Ir–acac bond scission in Ir(acac)(CO)2* yielding Ir(CO)2* + acac* on Ir(111) precovered by 23.0 B per nm², 1.61 nm² cell, acac: acetylacetonate
functional: harmonic transition-state theory on RPBE//rev-vdW-DF2
remark: the layer has a lower arrangement that the search missed; the search may have missed a lower arrangement of the layer; DFT didn't follow the whole path; may be too fast, as any rise to the separated fragments isn't counted
log10 k_fwd (s⁻¹) at 200 °C: 8.8
log10 k_fwd (s⁻¹) at 300 °C: 9.7
log10 k_fwd (s⁻¹) at 400 °C: 10.4
log10 of the reactive sticking coefficient at 300 °C: -5.9

otherwise H-saturated Si(110) surface, band of the umbrella of CH3 bonded to Ge (one mode per cell) at the reacting site before the step CH3* + H* → CH4(g) (at two bonded surface atoms (Ge-CH3 and Ge-H)), cell area 1.3 nm²
functional: DFT (PBEsol)
remark: not checked against measurements; rough, from few k-points
absolute IR intensity A per cell (E ∥ surface, both directions summed): 13 km/mol

vapor-phase oxidative addition (OA) step Pt(CH3)2(CO) + SiH2Cl2 → Pt(SiH2Cl)(CH3)2Cl(CO)
functional: ωB97M-V//ωB97X-D3(BJ)
remark: this method missed its lab check on transition metals' reaction enthalpies
molar reaction enthalpy Δ_rH at T = 298 K: -43.3 kJ mol⁻¹
reaction Gibbs energy Δ_rG at 100 °C and 1 bar: 23.1 kJ mol⁻¹
reaction Gibbs energy Δ_rG at 200 °C and 1 bar: 41.1 kJ mol⁻¹
reaction Gibbs energy Δ_rG at 300 °C and 1 bar: 59.0 kJ mol⁻¹
reaction Gibbs energy Δ_rG at 400 °C and 1 bar: 76.8 kJ mol⁻¹

O_i near the a-ZrO2/a-SiO2 interface, z = 0.6 Å into a-ZrO2 (z = 0 at interface 1), nearest bonded atoms 2 O at q = +2, 2 Si and 1 Zr at q = -2, ε_F = ε_VBM of a-ZrO2, μ set by molecular O2
functional: HISS
remark: one site in one model; includes a wider rearrangement of the stack; the defect moves or rebonds away from this site; not converged with the cell's size; an unsure charge correction; its depth differs with its charge; not checked against measurements
formation energy, charge state -2: 5.15 eV

dissociation of adsorbed Ti(CH3)Cl2 into adsorbed Ti(CH3)Cl and adsorbed Cl on the Si-terminated (021) surface of C49-TiSi2 (indexed with a < c < b)
functional: optB88-vdW//rev-vdW-DF2
remark: the same calculation in rev-vdW-DF2 missed its lab check; the surface itself rearranges; the saddle has no imaginary mode on a rigid slab; the barrier may be far too high, as the path may not begin at the reactant's lowest pose; the saddle is mainly another motion than the bond's breaking
E_TS − E_IS, with the adsorbed reactant as initial state: 0.62 eV

m-hafnia, W_Hf–Al_Hf pair, charge -2, spin 3/2, about C1 symmetry, nucleus: O with 2 Hf at 2.04 to 2.13 Å and 1 W at 2.16 Å, 2.16 Å from the atom with the most spin
functional: HSE06 hybrid DFT
¹⁷O HFC principal value A_ii (lowest in magnitude): 0.87 MHz
¹⁷O A-tensor eigenvalue of intermediate magnitude: 2.36 MHz
¹⁷O HFC principal value A_ii (greatest in magnitude): 5.12 MHz
core-polarization contribution to the ¹⁷O isotropic hyperfine coupling constant: 0.46 MHz

sphalerite (zinc sulphide), C_Zn
functional: r2SCAN with HSE06 band edges
remark: the host's gap may be too narrow
ε(2+/+) − E_v: 0.74 eV
E_c − ε(2+/+): 2.64 eV
ε(+/0) − E_v: 1.90 eV
E_c − ε(+/0): 1.48 eV
ε(0/−) − E_v: 2.22 eV
E_c − ε(0/−): 1.15 eV

disilicon dinitride oxide (Cmc2_1), Cr_Si, charge +1, spin 1/2, about C1 symmetry, nucleus: O with 1 Si at 1.65 Å and 1 Cr at 1.70 Å, 1.7 Å from the atom with the most spin
functional: r2SCAN on HSE06 geometries
electric quadrupole interaction constant eQV_zz/h of O-17: -3.78 MHz
spin-up minus spin-down electron count in the atom's Voronoi cell: 0.013 electrons

amorphous Ga2O3 (a-Ga2O3), Ga atom (bonded to 4 O; 2.94 Å from the defect) at interstitial H (charge -1; as H on metal; nearest metals Ga at 1.6 Å, Ga at 2.0 Å, Ga at 2.7 Å, Ga at 2.9 Å and Ga at 2.9 Å)
functional: HSE06 on r2SCAN geometries
remark: such values missed their lab check; a learned potential made the glass; usually not the lowest form at this charge
gallium-71 quadrupolar coupling C_Q: -11.8 MHz

monoclinic ZrO2 (P21/c), Ge on Zr's site next to Nb on Zr's site, charge -2, spin 1/2, about C1 symmetry, nucleus: Ge with 3 O at 1.95 to 2.02 Å, part of the defect, 3.09 Å from the atom with the most spin
functional: PBEsol on HSE06 geometries
⁷³Ge NQCC (eQV_zz/h): 43.1 MHz
spin-up minus spin-down electron count in the atom's Voronoi cell: 0.001 electrons

rhodium metal (Fm-3m), unsupported (111) film with a thickness of 3.08 nm, made, 14 atomic layers thick, top surface covered by an ordered oxygen overlayer at 8 atoms nm⁻²
functional: r2SCAN meta-GGA
remark: not checked against measurements; for the clean film: magnetic here, unlike the bulk, perhaps spuriously
energy of adsorption per oxygen atom from 1/2 O2, negative when bound, neglecting zero-point vibrations: -1.99 eV

magnesium oxide, Na_Mg–Li_Mg pair, charge -1, spin 1/2, about Cs symmetry, nucleus: O with 6 Mg at 2.11 to 2.17 Å, 2.7 Å from the atom with the most spin
functional: HSE06 hybrid DFT
remark: HSE06, which gave the structure, may spread the hole too far
isotropic part of the ¹⁷O hyperfine tensor: -16.7 MHz
¹⁷O dipolar hyperfine coupling T (A∥ = a_iso + 2T): -23.6 MHz
electric quadrupole interaction constant eQV_zz/h of O-17: -2.77 MHz
EFG asymmetry (V_xx − V_yy)/V_zz: 0.19
spin-up minus spin-down electron count in the atom's Voronoi cell: 0.140 electrons
s-projected spin magnetization within the atom's PAW sphere: 0.003 electrons

gaseous SnBrI, name: bromoiodotin
functional: binary-encounter-Bethe (BEB) theory on Hartree-Fock orbitals with an ωB97M-V threshold
remark: this method missed its lab check
maximum of the total ionization cross section σ_ion(E) for electron collisions: 13.6 Å²

tantalum carbide (Fm-3m), free-standing [111] NW (diameter 0.61 nm), 20 atoms/cell, cell formula Ta10C10
functional: PBEsol on rescaled r2SCAN geometries
remark: this method missed its lab check on elements' work functions
WF: 3.63 eV

Si diffusion in bulk bcc W
functional: DFT (PBEsol)
remark: the same calculation in r2SCAN missed its lab check
Q = E_f + E_m (E_f = 0 if no defect must form): 4.98 eV

the reaction CH4* → CH3* + H* on Si-terminated tetragonal MoSi2(112) precovered with 6.5 CH3 per nm², 1.24 nm² cell
functional: harmonic transition-state theory on rev-vdW-DF2
remark: this method missed its lab check on clean surfaces' barriers; the surface itself rearranges; the layer has a lower arrangement that the search missed; may include a further rebuilding of the surface
log10 k_fwd (s⁻¹) at 200 °C: -9.9
log10 k_fwd (s⁻¹) at 300 °C: -6.4
log10 k_fwd (s⁻¹) at 400 °C: -3.9